First-principles data

| Compound | Symmetry | System | Method | Remark | Result |
|---|---|---|---|---|---|
| 4H-SiC | P63mc | Rh on Si's site, 4H polytype, charge +1, on the Si site with 4 C at 1.89 to 1.90 Å, atom: C with 3 Si at 1.90 Å and 1 Rh at 1.97 Å, 2.0 Å from the defect | DFT-r2SCAN | - | ground-state Bader charge of C -2.07 e; C Bader charge variation ΔQ with respect to the perfect lattice 0.66 e |
| pristine (0001) facet of β-phase Si3N4 | - | C atom (bonded to 3 C) of intact adsorbed Ru(EtCp)2, coverage 0.67 per nm² | r2SCAN on r2SCAN+rVV10 geometries | the surface is metastable, as it has a lower form; partly dissociated, with a bond stretched by over 18%; less sure, as electrons probably drifted into a level that the hole pulls down | final-state Bader charge of C, including the core-hole charge -1.16 e; core-hole-induced increase in the adsorbate's Bader electron count (overestimates CT) 0.40 |
| fluorinated (-111) facet of m-HfO2 (θ_F = 18.3 nm⁻²) | - | C atom (bonded to 3 H and N; C-N 1.45 Å; one of 2 alike) of intact adsorbed Hf(NEtMe)4, coverage 0.76 per nm² | r2SCAN on r2SCAN+rVV10 geometries | the surface is metastable, as it has a lower form; a bond of the surface opens | ground-state Bader charge of C 0.38 e; final-state Bader charge of C, including the core-hole charge -0.76 e; core-hole-induced increase in the adsorbate's Bader electron count (overestimates CT) 0.09; CLS_max − CLS_min for C 1s over like atoms (initial state) 0.40 eV |
| amorphous SiO2 with 2.1 OSiMe3 and 2.1 OH per nm² | - | C atom (in C7H6O; bonded to H, O and C, and to C of the surface) of reacted benzaldehyde (turned into C8H9O (with CH3 from the slab, on Si)), coverage 0.69 per nm² | r2SCAN on r2SCAN+rVV10 geometries | one small patch, and a learned potential made the glass; the surface is metastable, as it has a lower form; other products may be lower | ground-state Bader charge of C 0.54 e; final-state Bader charge of C, including the core-hole charge -0.55 e; core-hole-induced increase in the adsorbate's Bader electron count (overestimates CT) 0.62 |